Within DFT-PBE, trigonal Si2GeSn (P3m1, no. 156) (+2% biaxial strain in the (0001) plane) is found to have an ε⊥ (normal to the (0001) plane) of -0.595 %.
kochkarite (PbBi4Te7) (-1.5% biaxial strain in the (0001) plane) was studied in PBE+D3(BJ), where its ε⊥ (normal to the (0001) plane) equals 1.601 %.
CaH2O2 (P-3m1) (+1.5% biaxial strain in the (0001) plane) was studied in PBE+D3(BJ), where its ε⊥ (normal to the (0001) plane) equals -0.823 %.
Within rev-vdW-DF2, rhombohedral Ga2AsBr (R3m, no. 160) (-0.5% biaxial strain in the (0001) plane) is found to have an ε⊥ (normal to the (0001) plane) of 0.341 %.
Within DFT-r2SCAN, trigonal Pb5Ge11 (P3m1, no. 156) (+1% biaxial strain in the (0001) plane) is found to have an ε⊥ (normal to the (0001) plane) of -0.437 %.
rhombohedral InGaPAs (R3m, no. 160) (+1.2% biaxial strain in the (0001) plane) was studied in DFT (LDA), where its ε⊥ (normal to the (0001) plane) equals -0.635 %.
trigonal Al2InN3 (P-3m1, no. 164) (+2% biaxial strain in the (0001) plane) was studied in DFT-PBE, where its ε⊥ (normal to the (0001) plane) equals -0.588 %.
Within DFT-PBE, rhombohedral Ba2LaSbO6 (R-3, no. 148) (-2% biaxial strain in the (0001) plane) is found to have an ε⊥ (normal to the (0001) plane) of 2.393 %.
Within DFT (LDA), hcp Ag (P6_3/mmc, no. 194) (-2% biaxial strain in the (0001) plane) is found to have an ε⊥ (normal to the (0001) plane) of 1.791 %.
trigonal LiScS2 (P3m1, no. 156) (+0.5% biaxial strain in the (0001) plane) was studied in PBE+D3(BJ), where its ε⊥ (normal to the (0001) plane) equals -0.503 %.
trigonal MgCdCo4O6 (P3m1, no. 156) (+2.25% biaxial strain in the (0001) plane) was studied in DFT-PBE, where its ε⊥ (normal to the (0001) plane) equals -2.205 %.
Within DFT-PBEsol, CoNi2Cu2 (R3m) (-0.5% biaxial strain in the (0001) plane) is found to have an ε⊥ (normal to the (0001) plane) of 0.319 %.
Within DFT-PBEsol, MgZn (P63/mmc) (-2% biaxial strain in the (0001) plane) is found to have an ε⊥ (normal to the (0001) plane) of 1.981 %.
Within DFT-PBE, beta-Ge3N4 (P63/m) (+0.5% biaxial strain in the (0001) plane) is found to have an ε⊥ (normal to the (0001) plane) of -0.226 %.
hexagonal Ge3Si3N8 (P-6, no. 174) (-0.75% biaxial strain in the (0001) plane) was studied in DFT-PBEsol, where its ε⊥ (normal to the (0001) plane) equals 0.352 %.
Within DFT-PBE, TaWCSi (R3m) (+2% biaxial strain in the (0001) plane) is found to have an ε⊥ (normal to the (0001) plane) of -2.418 %.
rhombohedral Sc4IrPtGa2 (R-3m, no. 166) (+1.6% biaxial strain in the (0001) plane) was studied in DFT-PBEsol, where its ε⊥ (normal to the (0001) plane) equals -1.156 %.
Within DFT-PBEsol, hexagonal ZrCo6Ge3Si3 (P-6m2, no. 187) (-1% biaxial strain in the (0001) plane) is found to have an ε⊥ (normal to the (0001) plane) of 0.528 %.
Within PBE+D3(BJ), Sn4S5Se3 (P3m1) (-4.5% biaxial strain in the (0001) plane) is found to have an ε⊥ (normal to the (0001) plane) of 3.234 %.
Within DFT-PBEsol, rhombohedral In2Al3N5 (R3m, no. 160) (+1% biaxial strain in the (0001) plane) is found to have an ε⊥ (normal to the (0001) plane) of -0.481 %.
Within DFT-PBE, trigonal AlVC2 (P3m1, no. 156) (+2% biaxial strain in the (0001) plane) is found to have an ε⊥ (normal to the (0001) plane) of -1.984 %.
rhombohedral PbCdTe2 (R-3m, no. 166) (+1% biaxial strain in the (0001) plane) was studied in DFT-PBE, where its ε⊥ (normal to the (0001) plane) equals -1.050 %.
Within r2SCAN+D3(BJ), trigonal Sn5S3Se7 (P3m1, no. 156) (-1.5% biaxial strain in the (0001) plane) is found to have an ε⊥ (normal to the (0001) plane) of 1.222 %.
Within DFT-PBEsol, rhombohedral KLiTa2O6 (R3, no. 146) (+0.75% biaxial strain in the (0001) plane) is found to have an ε⊥ (normal to the (0001) plane) of -0.230 %.